Q: What does r2SCAN+D4 give for sulfur tetrachloride (No. 160)?
A: The magnetization M is 0.00 Bohr magnetons per atom.

Task: estimate the r2SCAN result for copper(III) oxide (No. 43).
Answer: magnetization M 0.00 Bohr magnetons per atom

Q: What does r2SCAN give for CuAc2O4 (No. 139)?
A: The magnetization M is 0.00 Bohr magnetons per atom.

Task: estimate the r2SCAN result for AuLiS2 (No. 2).
Answer: magnetization M 0.00 Bohr magnetons per atom

Task: estimate the r2SCAN+rVV10 result for NiTa2Se4 (P-3m1).
Answer: magnetization M 0.00 Bohr magnetons per atom

Task: estimate the r2SCAN result for Mn3MgPr4O12 (No. 2) (remark: 4f moments left out).
Answer: magnetization M 0.55 Bohr magnetons per atom

Q: What does r2SCAN give for Al2Pd2La (No. 139)?
A: The magnetization M is 0.00 Bohr magnetons per atom.

Task: estimate the r2SCAN+rVV10 result for HgO (P3112).
Answer: magnetization M 0.00 Bohr magnetons per atom

Task: estimate the r2SCAN result for BaRa2TeO6 (No. 225).
Answer: magnetization M 0.00 Bohr magnetons per atom

Task: estimate the r2SCAN result for YLaCaO4 (No. 36).
Answer: magnetization M 0.00 Bohr magnetons per atom

Q: What does r2SCAN+rVV10 give for HgCl (C2/c)?
A: The magnetization M is 0.00 Bohr magnetons per atom.

Task: estimate the r2SCAN result for ZnRuLi2P2 (No. 129).
Answer: magnetization M 0.00 Bohr magnetons per atom